Calculated properties

PBEsol on r²SCAN geometries run on molybdenum monophosphide in No. 187, Au in solid solution, chemical potentials bounded by the elemental phases or spontaneous vacancy formation, competing compounds not considered (remark: the same calculation in r2SCAN missed its lab check; this route is in doubt) finished: equilibrium activation energy Q for diffusion via Mo vacancies in the Mo-rich limit, measured from its lowest-energy site = 7.72 eV, Q (V_Mo mechanism, equilibrium, P-rich, from the most stable site) = 4.65 eV